Calculated properties

r2SCAN+rVV10 predicts that a surface Ru atom (bonded to 9 Ru, and to O of the adsorbate; level with the adsorbate-free surface's top heavy atom; one of 2 alike) beside intact adsorbed SO2 on bare Ru(0001) (coverage 0.99 per nm²) has a minimum Ru–Ru bond length of 2.57 Å, a maximum Ru–Ru bond length of 2.77 Å and a Ru–O bond length to the adsorbate of 2.08 Å.